## a Si vacancy near the interface of Al2O3 on Si(001), 3.0 Å into the Si from interface 2, the lower (001) face of Si against Al2O3, at a site bonded to 4 Si, Fermi level at the VBM of Si, against Si
HISS results
remark: one site in one model; includes a wider rearrangement of the stack; not converged with the cell's size; an unsure charge correction; not checked against measurements
ΔEf, charge state -4: 9.90 eV

## NH2 adsorbed on Ru(10-15) precovered with 1.8 acac per nm², 1.69 nm² cell, acac: acetylacetonate
RPBE//rev-vdW-DF2 results
remark: the same calculation in rev-vdW-DF2 missed its lab check on clean surfaces
formation energy ΔEf with respect to gaseous NH3 and H2: -0.51 eV

## near-interface V_Ga at the Al2O3/In0.5Ga0.5As(001) interface, As-terminated, 8.4 Å into the In0.5Ga0.5As from interface 2, the lower As-terminated (001) face of In0.5Ga0.5As against Al2O3, at a site bonded to 4 As, Fermi level at the VBM of In0.5Ga0.5As, against α-Ga
r²SCAN results
remark: one site in one model; the defect moves or rebonds away from this site; not checked against measurements
ΔEf, charge state 0: 3.42 eV

## interstitial H near the interface of HfO2 on GaAs(110), 5.4 Å into the amorphous HfO2 from interface 1, the upper (110) face of GaAs against HfO2, bonded to 1 O at charge +1, bonded to 2 Hf at charge -1, Fermi level at the VBM of GaAs, against H2 molecules
HISS results
remark: one site in one model; the H stays a proton, with its electrons on the stack's own atoms; not checked against measurements
ΔEf, charge state 0: 2.10 eV

## Zn on Al's site near the interface of amorphous Al2O3 on amorphous InGaZnO4, 1.3 Å into the amorphous Al2O3 from interface 2, at a site bonded to 4 O, Fermi level at the VBM of amorphous InGaZnO4, against hcp Zn and fcc Al
r²SCAN results
remark: one site in one model; not checked against measurements
ΔEf, charge state 0: 5.94 eV
ΔEf, charge state -1: 6.37 eV

## gallium vacancy in the vicinity of the interface between a pseudomorphic Al0.5Ga0.5N layer and GaN(0001), 1.0 Å into the Al0.5Ga0.5N from interface 2, the N face, (000-1), of GaN against Al0.5Ga0.5N, at a site bonded to 4 N, Fermi level at the VBM of GaN, against α-Ga
HISS results
remark: one site in one model; a hybrid's energy for a metal is a doubtful reference; not checked against measurements
ΔEf, charge state 0: 8.12 eV
ΔEf, charge state -1: 9.65 eV
ΔEf, charge state -2: 11.80 eV
ΔEf, charge state -3: 14.33 eV

## Ni(tmeda)(CH3)Cl adsorbed on Al-terminated Ni2Al3(10-11), tmeda: tetramethylethylenediamine
r2SCAN+rVV10//rev-vdW-DF2 results
remark: the same calculation in rev-vdW-DF2 missed its lab check; a bond is so stretched that an adsorbate may be little more than its pieces
E_f [Ni(s)/CH4(g)/NH3(g)/HCl(g)/H2(g) references]: 2.81 eV

## SiCl2SiCl3 on the Si/Ti-terminated C54 TiSi2(131) surface (a < b < c setting)
r2SCAN+rVV10//rev-vdW-DF2 results
remark: the same calculation in rev-vdW-DF2 missed its lab check; some starts fell apart, so it may be short-lived
formation energy referenced to gas-phase HCl, SiH4 and H2: -6.60 eV

## hfac adsorbed on Al/Cu-terminated η2-CuAl(001) (axes b < c < a), hfac: hexafluoroacetylacetonate
optB88-vdW//rev-vdW-DF2 results
remark: the same calculation in rev-vdW-DF2 missed its lab check; some starts fell apart, so it may be short-lived
formation energy referenced to gas-phase H2O, CH4, HF and H2: 6.11 eV

## CH3CCHC(CH3)O adsorbed on Al-terminated NiAl(100)
RPBE//rev-vdW-DF2 results
remark: the same calculation in rev-vdW-DF2 missed its lab check
formation energy referenced to gas-phase CH4, H2O and H2: 4.35 eV

## a-HfO2/a-Al2O3 interface with a nearby oxygen vacancy, 3-coordinated site (all Al) in a-Al2O3, 3.0 Å away from interface 1, EF at the top of the a-HfO2 valence band, μ set by molecular O2
HISS results
remark: one site in one model; a lower structure may be missing; not checked against measurements
ΔEf, charge state +2: -3.36 eV

## N substituting for O near the interface of SiO2 on Si3N4, 0.3 Å into the amorphous Si3N4 from interface 2, at a site bonded to 2 Si, Fermi level at the VBM of amorphous Si3N4, against N2 molecules and O2 molecules
r²SCAN results
remark: one site in one model; not checked against measurements
ΔEf, charge state +1: 5.26 eV
ΔEf, charge state 0: 4.90 eV
ΔEf, charge state -1: 5.81 eV

## Br-precovered Mo(321) (7.2 Br per nm²) with adsorbed BH2, simulation cell of 1.11 nm² in the surface plane
RPBE//rev-vdW-DF2 results
remark: the same calculation in rev-vdW-DF2 missed its lab check on clean surfaces
formation energy ΔEf with respect to gaseous BH3 and H2: -1.57 eV
change in adsorption energy relative to the clean surface (positive = weaker binding): 0.73 eV

## Hf/N-terminated HfN(100) with adsorbed Hf(CH3O)(CH3)
r2SCAN+rVV10//rev-vdW-DF2 results
remark: the same calculation in rev-vdW-DF2 missed its lab check
formation energy ΔEf with respect to solid hafnium and gaseous CH4, H2O and H2: -0.51 eV

## SiCl3 on the Ni-terminated (100) surface of δ-Ni2Si (axes b < a < c) bearing 13.4 Si atoms per nm², simulation cell of 1.05 nm² in the surface plane
rev-vdW-DF2 results
remark: this method missed its lab check on clean surfaces; the surface itself rearranges
formation energy referenced to gas-phase HCl, SiH4 and H2: -3.52 eV
change in adsorption energy relative to the clean surface (positive = weaker binding): 0.44 eV

## Zr(CH3)2Cp adsorbed on Al-terminated D023-ZrAl3(110)
RPBE//rev-vdW-DF2 results
remark: the same calculation in rev-vdW-DF2 missed its lab check
ΔEf (vs. Zr(s), CH4(g), H2(g)): 6.38 eV

## O_i in a-InGaZnO4 (quench rate 3 K/ps), at a site where it rests at charge 0 as a peroxide ion, with O bonded to Zn at 2.08 Å, Ga at 2.20 Å, Zn at 2.21 Å, and O bonded to Ga at 1.93 Å, In at 2.20 Å, Fermi level at the conduction band minimum, against ½O2
DD-PBE0 results
remark: a learned potential made the glass; not checked against measurements, and a related check on crystals missed; one site in one model; includes a lasting rearrangement of the glass
ΔEf (charge -2): -2.18 eV

## interstitially incorporated C close to where the Al2O3 film meets the 4H-SiC(0001) substrate, 1.0 Å into the amorphous Al2O3 from interface 1, the Si face, (0001), of 4H-SiC against Al2O3, bonded to 1 O + 1 Si at charge +2, bonded to 1 Al + 1 H + 1 O + 1 Si at charge -2, Fermi level at the VBM of 4H-SiC, against graphite
HISS results
remark: one site in one model; includes a wider rearrangement of the stack; the defect moves or rebonds away from this site; not checked against measurements
ΔEf, charge state -1: 6.70 eV

## V_Si near the interface of SiO2 on polar 4H-SiC surfaces (interface model 3), 0.6 Å into the 4H-SiC from interface 1, the Si face, (0001), of 4H-SiC against SiO2, at a site bonded to 3 C + 1 O, Fermi level at the VBM of 4H-SiC, against Si
HSE results
remark: one site in one model; the defect moves or rebonds away from this site; includes a wider rearrangement of the stack; its rebonding leaves an atom further out short of a bond; not checked against measurements
ΔEf, charge state +2: 3.96 eV

## SiH2Cl adsorbed on Si-terminated tetragonal MoSi2(112) precovered with 3.6 (Cp) per nm², simulation cell of 1.65 nm² in the surface plane
RPBE//rev-vdW-DF2 results
remark: the same calculation in rev-vdW-DF2 missed its lab check on clean surfaces; the search may have missed a lower arrangement of the layer
formation energy referenced to gas-phase SiH4, HCl and H2: 0.11 eV

## nitrogen vacancy (V_N) in the vicinity of the Si3N4/GaN(1-100) interface, 3.4 Å into the GaN from interface 2, at a site bonded to 4 Ga, Fermi level at the VBM of GaN, against N2 molecules
r²SCAN results
remark: one site in one model; not checked against measurements
ΔEf, charge state +1: 1.90 eV
ΔEf, charge state 0: 4.09 eV
ΔEf, charge state -1: 6.48 eV

## P replacing In near the interface of Al2O3 on In-terminated InP(001), 0.4 Å into the InP from interface 1, the upper cation-terminated (001) face of InP against Al2O3, at a site bonded to 3 O + 2 P, Fermi level at the VBM of InP, against black P and tetragonal In
HSE results
remark: one site in one model; a hybrid's energy for a metal is a doubtful reference; not checked against measurements
ΔEf, charge state +1: 1.30 eV
ΔEf, charge state -1: 3.86 eV
ΔEf, charge state -2: 5.37 eV

## atomic H adsorbate on Si-terminated IrSi(011), indexed with b < a < c, with a preadsorbed I density of 8.3 per nm², simulation cell of 1.57 nm² in the surface plane
r2SCAN+rVV10//rev-vdW-DF2 results
remark: the same calculation in rev-vdW-DF2 missed its lab check on clean surfaces
formation energy E_f with respect to gaseous H2: -0.64 eV
change in adsorption energy relative to the clean surface (positive = weaker binding): -0.11 eV

## Se on Si's site near the interface of pseudomorphic Si0.75Ge0.25 on Si(001), 2.1 Å into the Si0.75Ge0.25 from interface 1, at a site bonded to 4 Si, Fermi level at the VBM of Si0.75Ge0.25, against trigonal Se and Si
r²SCAN results
remark: one site in one model; not checked against measurements
ΔEf, charge state +2: 1.18 eV
ΔEf, charge state +1: 1.19 eV
ΔEf, charge state 0: 1.55 eV